First-principles data

Calculations on interstitial O atom in the vicinity of the a-SiO2/a-InGaZnO4 interface (site 6.2 Å into a-InGaZnO4 as measured from interface 2, bonding partners 1 In + 1 O + 1 Zn and 2 Ga + 1 In + 1 Zn in charge states +2 and -2, respectively) with DFT-HSE06 (remark: one site in one model) yield a net spin magnetic moment in charge state -1 of 1 Bohr magnetons, a minimum bond length at the O atom (O–Ga bond), charge state -1 of 1.796 Å, an IAO-based partial atomic charge on O at total charge -1 of -0.76 e and a maximum on-site spin moment from Hirshfeld partitioning, on O, charge state -1 of 0.55 Bohr magnetons. Calculations on an O vacancy with 2 neighboring O replaced by 2 N, near the a-Al2O3/a-InGaZn4O7 interface (z = 0.2 Å into amorphous Al2O3, with z = 0 at interface 1) with DFT-HSE06 (remark: one site in one model) yield a net spin magnetic moment in charge state +1 of 1 Bohr magnetons and a maximum on-site spin moment from Hirshfeld partitioning, on N, charge state +1 of 0.74 Bohr magnetons. With RPBE-D3(0) on r2SCAN+rVV10 geometries, we obtain for a single Br atom on a pristine freestanding h-BN monolayer (where it comes down on the surface) a net spin moment of 1 Bohr magnetons. With DFT-HSE06, we obtain for an O vacancy with added NH near the interface of amorphous Al2O3 on amorphous InGaZnO4 (2.0 Å into the amorphous Al2O3 from interface 1) (remark: one site in one model) a net spin magnetic moment in charge state 0 of 0.00 Bohr magnetons. With DFT-HSE06, we obtain for a Si vacancy with added 2 H near the interface of SiO2 on 4H-SiC(11-20) (4H-SiC side, 2.3 Å from interface no. 1) (remark: one site in one model; a broken-symmetry spin state) a net spin magnetic moment in charge state 0 of 0.00 Bohr magnetons and a maximum on-site spin moment from Hirshfeld partitioning, on C, charge state 0 of 0.57 Bohr magnetons. Calculations on near-interface Ti_In after H addition in a stack of amorphous Al2O3 on (001)-oriented bixbyite In2O3 (3.7 Å away from interface 1, within the bixbyite In2O3) with DFT-HSE06 (remark: one site in one model) yield a net spin magnetic moment in charge state +2 of 0.00 Bohr magnetons. Calculations on oxygen vacancy near the a-HfO2/a-InGaZn4O7 interface (site in the amorphous InGaZn4O7 film, 4.0 Å off interface 1, bonds to 1 indium and 3 zinc) with DFT-HSE06 (remark: one site in one model) yield a net spin magnetic moment in charge state +2 of 0.00 Bohr magnetons and a minimum Zn-In distance across the vacancy (q = +2) of 3.39 Å. With DFT-HSE06, we obtain for the in-layer Pt interstitial defect in free-standing ML 2H-WSe2 (remark: the same atoms are lower as another defect; such sites, shapes and spins missed their lab check) a total magnetic moment (spin only) in charge state +1 of 1 Bohr magnetons, a distance from Pt to the nearest Se atom, charge state q = +1 of 2.29 Å, a height of the Pt atom above the outermost atomic plane (q = +1) of 0.08 Å, a Bader (QTAIM) charge of the Pt atom, q = +1 of -0.52 e, a total magnetic moment (spin only) in charge state 0 of 0.0 Bohr magnetons and a distance from Pt to the nearest Se atom, charge state q = 0 of 2.33 Å.